## amorphous InGaZnO4 of low density (5.24 g/cm³), Ga atom (bonded to 4 O at 1.79 to 1.89 Å), defect-free, quenched sample 4
DFT (r2SCAN) results
remark: such values missed their lab check; a learned potential made the glass
C_Q(⁷¹Ga): 15.5 MHz
quadrupolar asymmetry parameter η_Q: 0.78